Simulation summary

Q: What does DFT-PBEsol give for the (111) surface of cubic diamond (carbon) (H-capped slab of thickness 14.4 Å)?
A: The ionization potential is 3.37 eV.

Task: estimate the DFT-PBEsol result for monoclinic CoIn2Na3O6 (010) [C2/m] (9.4 Å thick film).
Answer: ionization potential 3.64 eV